- monoclinic W2ScYN6 [C2/c], T = 300 K: r2SCAN meta-GGA frequency at 50% cumulative lattice thermal conductivity 50 cm^-1, frequency at 90% cumulative lattice thermal conductivity 141 cm^-1
- monoclinic Er3NdS6 [P21/m], T = 300 K: r2SCAN meta-GGA frequency at 50% cumulative lattice thermal conductivity 43 cm^-1, frequency at 90% cumulative lattice thermal conductivity 101 cm^-1
- orthorhombic SnGaZnSb3 [Imm2], T = 300 K: r2SCAN+rVV10 frequency at 50% cumulative lattice thermal conductivity 37 cm^-1, frequency at 90% cumulative lattice thermal conductivity 74 cm^-1
- CuSbO3F [P-1], at 600 K: r2SCAN meta-GGA frequency at 50% cumulative lattice thermal conductivity 60 cm^-1, frequency at 90% cumulative lattice thermal conductivity 225 cm^-1
- monoclinic B4TeO8 [C2/c], T = 600 K: r2SCAN meta-GGA frequency at 50% cumulative lattice thermal conductivity 107 cm^-1, frequency at 90% cumulative lattice thermal conductivity 486 cm^-1
- wurtzite indium antimonide [P63mc], T = 600 K: r2SCAN+rVV10 frequency at 50% cumulative lattice thermal conductivity 32 cm^-1, frequency at 90% cumulative lattice thermal conductivity 82 cm^-1
- hexagonal CaSO4 (calcium sulfate) [P6422], T = 300 K: r2SCAN meta-GGA frequency at 50% cumulative lattice thermal conductivity 62 cm^-1, frequency at 90% cumulative lattice thermal conductivity 179 cm^-1
- CuMg2InS4 [I-42m], at 300 K: r2SCAN meta-GGA frequency at 50% cumulative lattice thermal conductivity 41 cm^-1, frequency at 90% cumulative lattice thermal conductivity 118 cm^-1
- trigonal MnLi2O2 [P-3m1], T = 300 K: r2SCAN+U frequency at 50% cumulative lattice thermal conductivity 95 cm^-1, frequency at 90% cumulative lattice thermal conductivity 349 cm^-1
- tetragonal CrAlSbO6 [P42nm], T = 300 K: r2SCAN+U frequency at 50% cumulative lattice thermal conductivity 97 cm^-1, frequency at 90% cumulative lattice thermal conductivity 264 cm^-1
- monoclinic Fe2Sr2LiN3 [C2/c], T = 600 K: r2SCAN meta-GGA frequency at 50% cumulative lattice thermal conductivity 68 cm^-1, frequency at 90% cumulative lattice thermal conductivity 163 cm^-1
- monoclinic FeSbO2F2 [C2/c], T = 300 K: r2SCAN+U frequency at 50% cumulative lattice thermal conductivity 61 cm^-1, frequency at 90% cumulative lattice thermal conductivity 235 cm^-1
- orthorhombic VMnO4 [Imma], T = 300 K: r2SCAN+U frequency at 50% cumulative lattice thermal conductivity 106 cm^-1, frequency at 90% cumulative lattice thermal conductivity 295 cm^-1
- tetragonal In3AgP2Se2 [P-4m2], T = 300 K: r2SCAN+rVV10 frequency at 50% cumulative lattice thermal conductivity 59 cm^-1, frequency at 90% cumulative lattice thermal conductivity 108 cm^-1
- monoclinic Bi2Ba2O5 [P21/c], T = 300 K: r2SCAN meta-GGA frequency at 50% cumulative lattice thermal conductivity 37 cm^-1, frequency at 90% cumulative lattice thermal conductivity 281 cm^-1
- Gd4Hf3O12 [P-1], at 300 K: r2SCAN meta-GGA frequency at 50% cumulative lattice thermal conductivity 54 cm^-1, frequency at 90% cumulative lattice thermal conductivity 138 cm^-1